{"compound": "MgZn4Se5", "space_group": "Cm", "method": "PBEsol", "conduction-band effective mass [m_e]": 0.11}